Relaxed structures from a DFT study of cyclo[CH(CH2CH3)CH2CH2CH2CH2] adsorbed on Al-terminated NiAl(100)

They can include metastable forms and reference structures, such as a clean host or a free molecule. Learned potentials proposed many of the starting structures, and made any amorphous part.

A slab (Al48C7H14Ni36), relaxed in rev-vdW-DF2 with the first 48 atoms held:
105
Lattice="10.3862 0 0 -3.9947 9.5872 0 0 0 27.5" pbc="T T F"
Al 1.997 0.4 6
Al 5.992 1.198 6
Al -0.399 1.997 6
Al 3.595 2.796 6
Al 7.59 3.595 6
Al 1.198 4.394 6
Al 5.193 5.193 6
Al -1.198 5.992 6
Al 2.796 6.791 6
Al 6.791 7.59 6
Al 0.399 8.389 6
Al 4.394 9.188 6
Ni 0 0 7.44
Ni 3.995 0.799 7.44
Ni 7.989 1.598 7.44
Ni 1.598 2.397 7.44
Ni 5.593 3.196 7.44
Ni -0.799 3.995 7.44
Ni 3.196 4.794 7.44
Ni 7.19 5.593 7.44
Ni 0.799 6.392 7.44
Ni 4.794 7.19 7.44
Ni -1.598 7.989 7.44
Ni 2.397 8.788 7.44
Al 1.997 0.4 8.881
Al 5.992 1.198 8.881
Al -0.399 1.997 8.881
Al 3.595 2.796 8.881
Al 7.59 3.595 8.881
Al 1.198 4.394 8.881
Al 5.193 5.193 8.881
Al -1.198 5.992 8.881
Al 2.796 6.791 8.881
Al 6.791 7.59 8.881
Al 0.399 8.389 8.881
Al 4.394 9.188 8.881
Ni 0 0 10.321
Ni 3.995 0.799 10.321
Ni 7.989 1.598 10.321
Ni 1.598 2.397 10.321
Ni 5.593 3.196 10.321
Ni -0.799 3.995 10.321
Ni 3.196 4.794 10.321
Ni 7.19 5.593 10.321
Ni 0.799 6.392 10.321
Ni 4.794 7.19 10.321
Ni -1.598 7.989 10.321
Ni 2.397 8.788 10.321
Al 1.994 0.398 11.772
Al 5.996 1.194 11.777
Al -0.4 1.995 11.773
Al 3.596 2.797 11.772
Al 7.588 3.592 11.772
Al 1.2 4.394 11.776
Al 5.19 5.196 11.777
Al -1.198 5.994 11.769
Al 2.797 6.791 11.772
Al 6.785 7.593 11.779
Al 0.405 8.387 11.776
Al 4.395 9.187 11.777
Ni 3.994 0.801 13.237
Ni 5.592 3.194 13.244
Ni -0.814 4.008 13.238
Ni 7.197 5.591 13.242
Ni -1.597 7.985 13.239
Ni 0.015 0.002 13.287
Ni 7.98 1.61 13.275
Ni 1.612 2.388 13.253
Ni 3.201 4.776 13.272
Ni 0.782 6.391 13.267
Ni 4.802 7.184 13.292
Ni 2.387 8.793 13.293
Al 2.013 0.393 14.637
Al 5.977 1.21 14.644
Al -0.394 2.021 14.596
Al 3.599 2.788 14.645
Al 7.586 3.603 14.642
Al 1.186 4.381 14.621
Al 5.209 5.181 14.633
Al -1.204 5.992 14.645
Al 2.785 6.774 14.575
Al 6.809 7.581 14.643
Al 0.382 8.396 14.637
Al 4.399 9.196 14.589
H 2.88 6.734 16.948
H 4.283 9.033 16.993
H -0.4 1.397 17.35
H 4.948 5.896 17.654
H 2.002 8.809 17.843
H 6.138 7.928 18.018
C 3.012 6.855 18.052
C 4.189 8.956 18.112
H 7.615 1.44 18.265
C 9.77 1.351 18.433
C 4.471 6.523 18.428
C 2.821 8.33 18.405
H 2.271 6.183 18.509
C 5.192 7.887 18.583
C 8.383 0.766 18.687
H -0.531 2.374 18.827
H 0.176 0.742 18.895
H 4.514 5.945 19.363
H 2.595 8.442 19.481
H 5.445 8.073 19.641
H 8.191 0.722 19.776

A slab (Al48C7H14Ni36), relaxed in rev-vdW-DF2 with the first 48 atoms held:
105
Lattice="10.3862 0 0 -3.9947 9.5872 0 0 0 27.5" pbc="T T F"
Al 1.997 0.4 6
Al 5.992 1.198 6
Al -0.399 1.997 6
Al 3.595 2.796 6
Al 7.59 3.595 6
Al 1.198 4.394 6
Al 5.193 5.193 6
Al -1.198 5.992 6
Al 2.796 6.791 6
Al 6.791 7.59 6
Al 0.399 8.389 6
Al 4.394 9.188 6
Ni 0 0 7.44
Ni 3.995 0.799 7.44
Ni 7.989 1.598 7.44
Ni 1.598 2.397 7.44
Ni 5.593 3.196 7.44
Ni -0.799 3.995 7.44
Ni 3.196 4.794 7.44
Ni 7.19 5.593 7.44
Ni 0.799 6.392 7.44
Ni 4.794 7.19 7.44
Ni -1.598 7.989 7.44
Ni 2.397 8.788 7.44
Al 1.997 0.4 8.881
Al 5.992 1.198 8.881
Al -0.399 1.997 8.881
Al 3.595 2.796 8.881
Al 7.59 3.595 8.881
Al 1.198 4.394 8.881
Al 5.193 5.193 8.881
Al -1.198 5.992 8.881
Al 2.796 6.791 8.881
Al 6.791 7.59 8.881
Al 0.399 8.389 8.881
Al 4.394 9.188 8.881
Ni 0 0 10.321
Ni 3.995 0.799 10.321
Ni 7.989 1.598 10.321
Ni 1.598 2.397 10.321
Ni 5.593 3.196 10.321
Ni -0.799 3.995 10.321
Ni 3.196 4.794 10.321
Ni 7.19 5.593 10.321
Ni 0.799 6.392 10.321
Ni 4.794 7.19 10.321
Ni -1.598 7.989 10.321
Ni 2.397 8.788 10.321
Al 1.994 0.398 11.778
Al 5.996 1.197 11.767
Al -0.399 1.996 11.775
Al 3.595 2.798 11.77
Al 7.589 3.601 11.777
Al 1.196 4.396 11.772
Al 5.197 5.195 11.779
Al -1.204 5.995 11.773
Al 2.801 6.79 11.774
Al 6.79 7.59 11.778
Al 0.395 8.387 11.773
Al 4.401 9.184 11.779
Ni 4.006 0.803 13.232
Ni 7.988 1.595 13.246
Ni 5.593 3.18 13.248
Ni 3.185 4.79 13.248
Ni 2.391 8.784 13.24
Ni -0.003 0.018 13.295
Ni 1.599 2.404 13.252
Ni -0.796 3.996 13.251
Ni 7.189 5.59 13.312
Ni 0.809 6.396 13.256
Ni 4.785 7.186 13.284
Ni -1.592 7.994 13.281
Al 2.021 0.417 14.629
Al 5.991 1.192 14.634
Al -0.402 2.015 14.633
Al 3.598 2.79 14.632
Al 7.59 3.577 14.627
Al 1.204 4.392 14.636
Al 5.174 5.169 14.618
Al -1.177 5.988 14.6
Al 2.789 6.791 14.644
Al 6.786 7.604 14.595
Al 0.405 8.401 14.639
Al 4.372 9.194 14.632
H 6.852 7.52 16.984
H -1.368 6.014 17.214
H 5.564 5.578 17.389
H 0.137 0.465 17.457
H 7.51 4.212 17.556
C 6.711 7.32 18.084
H 4.789 8.287 18.075
C 6.211 5.872 18.238
C -1.715 5.939 18.269
C 7.471 4.978 18.352
H -1.64 8.143 18.37
C 10.265 0.222 18.502
C 5.75 8.377 18.616
C -2.269 7.3 18.698
H 9.509 0.95 18.831
H -0.845 5.607 18.854
H 0.783 0.375 19.11
H 5.584 5.791 19.141
H 7.476 4.432 19.308
H 5.527 8.143 19.674
H -2.351 7.353 19.8

A slab (Al48C7H14Ni36), relaxed in rev-vdW-DF2 with the first 48 atoms held:
105
Lattice="10.3862 0 0 -3.9947 9.5872 0 0 0 27.5" pbc="T T F"
Al 1.997 0.4 6
Al 5.992 1.198 6
Al -0.399 1.997 6
Al 3.595 2.796 6
Al 7.59 3.595 6
Al 1.198 4.394 6
Al 5.193 5.193 6
Al -1.198 5.992 6
Al 2.796 6.791 6
Al 6.791 7.59 6
Al 0.399 8.389 6
Al 4.394 9.188 6
Ni 0 0 7.44
Ni 3.995 0.799 7.44
Ni 7.989 1.598 7.44
Ni 1.598 2.397 7.44
Ni 5.593 3.196 7.44
Ni -0.799 3.995 7.44
Ni 3.196 4.794 7.44
Ni 7.19 5.593 7.44
Ni 0.799 6.392 7.44
Ni 4.794 7.19 7.44
Ni -1.598 7.989 7.44
Ni 2.397 8.788 7.44
Al 1.997 0.4 8.881
Al 5.992 1.198 8.881
Al -0.399 1.997 8.881
Al 3.595 2.796 8.881
Al 7.59 3.595 8.881
Al 1.198 4.394 8.881
Al 5.193 5.193 8.881
Al -1.198 5.992 8.881
Al 2.796 6.791 8.881
Al 6.791 7.59 8.881
Al 0.399 8.389 8.881
Al 4.394 9.188 8.881
Ni 0 0 10.321
Ni 3.995 0.799 10.321
Ni 7.989 1.598 10.321
Ni 1.598 2.397 10.321
Ni 5.593 3.196 10.321
Ni -0.799 3.995 10.321
Ni 3.196 4.794 10.321
Ni 7.19 5.593 10.321
Ni 0.799 6.392 10.321
Ni 4.794 7.19 10.321
Ni -1.598 7.989 10.321
Ni 2.397 8.788 10.321
Al 1.993 0.397 11.779
Al 5.996 1.196 11.768
Al -0.399 1.995 11.775
Al 3.595 2.797 11.77
Al 7.589 3.6 11.776
Al 1.197 4.395 11.771
Al 5.198 5.194 11.778
Al -1.204 5.995 11.773
Al 2.801 6.79 11.774
Al 6.79 7.59 11.778
Al 0.394 8.387 11.773
Al 4.4 9.183 11.779
Ni 4.004 0.802 13.235
Ni 7.989 1.594 13.25
Ni 1.602 2.402 13.25
Ni 5.595 3.179 13.246
Ni -0.795 3.995 13.248
Ni 3.186 4.791 13.246
Ni 2.39 8.783 13.239
Ni -0.006 0.016 13.295
Ni 7.189 5.591 13.309
Ni 0.81 6.395 13.255
Ni 4.786 7.183 13.283
Ni -1.593 7.993 13.282
Al 2.017 0.415 14.631
Al 5.991 1.19 14.634
Al -0.4 2.015 14.633
Al 3.599 2.791 14.631
Al 7.591 3.578 14.627
Al 1.204 4.39 14.634
Al 5.175 5.167 14.619
Al -1.176 5.986 14.598
Al 2.79 6.789 14.643
Al 6.785 7.603 14.598
Al 0.406 8.4 14.638
Al 4.37 9.191 14.63
H 6.835 7.441 17.002
H -1.319 6.029 17.227
H 5.631 5.448 17.423
H 0.029 0.379 17.483
H 7.637 4.165 17.584
C 6.709 7.24 18.103
H 4.749 8.129 18.097
C 6.272 5.773 18.265
C -1.659 5.944 18.284
C 7.569 4.933 18.376
H -1.678 8.149 18.375
C 10.162 0.122 18.525
C 5.706 8.257 18.637
C -2.268 7.282 18.709
H 9.376 0.818 18.854
H -0.774 5.652 18.867
H 0.669 0.312 19.139
H 5.657 5.67 19.174
H 7.602 4.393 19.335
H 5.495 8.013 19.694
H -2.347 7.337 19.812

A slab (Al48C7H14Ni36), relaxed in rev-vdW-DF2 with the first 48 atoms held:
105
Lattice="10.3862 0 0 -3.9947 9.5872 0 0 0 27.5" pbc="T T F"
Al 1.997 0.4 6
Al 5.992 1.198 6
Al -0.399 1.997 6
Al 3.595 2.796 6
Al 7.59 3.595 6
Al 1.198 4.394 6
Al 5.193 5.193 6
Al -1.198 5.992 6
Al 2.796 6.791 6
Al 6.791 7.59 6
Al 0.399 8.389 6
Al 4.394 9.188 6
Ni 0 0 7.44
Ni 3.995 0.799 7.44
Ni 7.989 1.598 7.44
Ni 1.598 2.397 7.44
Ni 5.593 3.196 7.44
Ni -0.799 3.995 7.44
Ni 3.196 4.794 7.44
Ni 7.19 5.593 7.44
Ni 0.799 6.392 7.44
Ni 4.794 7.19 7.44
Ni -1.598 7.989 7.44
Ni 2.397 8.788 7.44
Al 1.997 0.4 8.881
Al 5.992 1.198 8.881
Al -0.399 1.997 8.881
Al 3.595 2.796 8.881
Al 7.59 3.595 8.881
Al 1.198 4.394 8.881
Al 5.193 5.193 8.881
Al -1.198 5.992 8.881
Al 2.796 6.791 8.881
Al 6.791 7.59 8.881
Al 0.399 8.389 8.881
Al 4.394 9.188 8.881
Ni 0 0 10.321
Ni 3.995 0.799 10.321
Ni 7.989 1.598 10.321
Ni 1.598 2.397 10.321
Ni 5.593 3.196 10.321
Ni -0.799 3.995 10.321
Ni 3.196 4.794 10.321
Ni 7.19 5.593 10.321
Ni 0.799 6.392 10.321
Ni 4.794 7.19 10.321
Ni -1.598 7.989 10.321
Ni 2.397 8.788 10.321
Al 1.995 0.398 11.772
Al 5.997 1.194 11.778
Al -0.401 1.996 11.773
Al 3.595 2.798 11.771
Al 7.589 3.592 11.772
Al 1.199 4.394 11.776
Al 5.19 5.197 11.776
Al -1.198 5.993 11.77
Al 2.797 6.793 11.774
Al 6.785 7.593 11.778
Al 0.405 8.387 11.776
Al 4.393 9.187 11.777
Ni 3.991 0.801 13.239
Ni 1.615 2.387 13.25
Ni 5.59 3.197 13.236
Ni -0.815 4.008 13.242
Ni 7.195 5.593 13.245
Ni -1.598 7.986 13.236
Ni 0.014 0.001 13.28
Ni 7.982 1.609 13.284
Ni 3.201 4.777 13.272
Ni 0.784 6.39 13.266
Ni 4.805 7.181 13.29
Ni 2.386 8.796 13.301
Al 2.009 0.393 14.639
Al 5.973 1.216 14.64
Al -0.388 2.019 14.595
Al 3.6 2.789 14.646
Al 7.582 3.604 14.641
Al 1.187 4.381 14.621
Al 5.207 5.179 14.636
Al -1.202 5.993 14.644
Al 2.787 6.775 14.579
Al 6.81 7.584 14.644
Al 0.38 8.394 14.634
Al 4.402 9.192 14.588
H 2.81 6.757 16.992
H 4.287 9.111 17.001
H -0.45 1.504 17.388
H 4.955 6.183 17.633
H 1.939 8.893 17.684
H 7.477 1.579 18.078
C 2.958 6.969 18.078
C 4.097 9.103 18.11
H 6.086 8.166 18.322
C 2.723 8.462 18.331
C 9.611 1.548 18.444
C 4.434 6.698 18.458
C 8.215 0.951 18.61
H 2.24 6.319 18.599
H -0.749 2.604 18.749
C 5.066 8.083 18.728
H -0.024 1.003 19.035
H 4.514 6.039 19.335
H 2.411 8.634 19.378
H 7.926 0.973 19.677
H 5.132 8.274 19.814

A slab (Al48C7H14Ni36), relaxed in rev-vdW-DF2 with the first 48 atoms held:
105
Lattice="10.3862 0 0 -3.9947 9.5872 0 0 0 27.5" pbc="T T F"
Al 1.997 0.4 6
Al 5.992 1.198 6
Al -0.399 1.997 6
Al 3.595 2.796 6
Al 7.59 3.595 6
Al 1.198 4.394 6
Al 5.193 5.193 6
Al -1.198 5.992 6
Al 2.796 6.791 6
Al 6.791 7.59 6
Al 0.399 8.389 6
Al 4.394 9.188 6
Ni 0 0 7.44
Ni 3.995 0.799 7.44
Ni 7.989 1.598 7.44
Ni 1.598 2.397 7.44
Ni 5.593 3.196 7.44
Ni -0.799 3.995 7.44
Ni 3.196 4.794 7.44
Ni 7.19 5.593 7.44
Ni 0.799 6.392 7.44
Ni 4.794 7.19 7.44
Ni -1.598 7.989 7.44
Ni 2.397 8.788 7.44
Al 1.997 0.4 8.881
Al 5.992 1.198 8.881
Al -0.399 1.997 8.881
Al 3.595 2.796 8.881
Al 7.59 3.595 8.881
Al 1.198 4.394 8.881
Al 5.193 5.193 8.881
Al -1.198 5.992 8.881
Al 2.796 6.791 8.881
Al 6.791 7.59 8.881
Al 0.399 8.389 8.881
Al 4.394 9.188 8.881
Ni 0 0 10.321
Ni 3.995 0.799 10.321
Ni 7.989 1.598 10.321
Ni 1.598 2.397 10.321
Ni 5.593 3.196 10.321
Ni -0.799 3.995 10.321
Ni 3.196 4.794 10.321
Ni 7.19 5.593 10.321
Ni 0.799 6.392 10.321
Ni 4.794 7.19 10.321
Ni -1.598 7.989 10.321
Ni 2.397 8.788 10.321
Al 1.995 0.404 11.776
Al 5.987 1.2 11.774
Al -0.395 1.998 11.782
Al 3.592 2.797 11.777
Al 7.594 3.593 11.773
Al 1.2 4.392 11.776
Al 5.191 5.191 11.774
Al -1.194 5.991 11.775
Al 2.794 6.789 11.775
Al 6.793 7.59 11.771
Al 0.397 8.39 11.776
Al 4.393 9.189 11.772
Ni 7.979 1.595 13.249
Ni 7.196 5.585 13.238
Ni 4.794 7.193 13.237
Ni 2.392 8.794 13.248
Ni 3.999 0.791 13.271
Ni 1.595 2.398 13.308
Ni 5.61 3.199 13.256
Ni -0.808 3.997 13.273
Ni 3.204 4.803 13.287
Ni 0.795 6.405 13.265
Ni -1.599 7.985 13.258
Ni 6.383 9.574 13.262
Al 1.99 0.386 14.607
Al 5.997 1.195 14.641
Al -0.419 1.986 14.629
Al 3.619 2.797 14.596
Al 7.59 3.595 14.646
Al 1.191 4.411 14.594
Al 5.209 5.205 14.634
Al -1.21 6 14.639
Al 2.805 6.808 14.628
Al 6.783 7.574 14.628
Al 0.401 8.387 14.648
Al 4.389 9.182 14.635
H 1.967 0.444 17.21
H 3.263 2.976 17.209
H 1.147 4.335 17.186
H 0.393 2.085 17.614
H 4.194 0.833 18.024
H 3.067 5.657 18.135
H 1.568 6.607 18.184
C 1.998 0.746 18.28
C 3.246 2.809 18.311
C 1.251 4.453 18.29
C 1 1.904 18.521
C 3.39 1.315 18.604
C 2.063 5.71 18.585
H 4.054 3.424 18.735
H 0.219 4.573 18.664
C 1.848 3.161 18.843
H -2.235 9.425 18.852
H 0.287 1.68 19.329
H 3.624 1.169 19.672
H 2.19 5.852 19.671
H 1.928 3.262 19.943
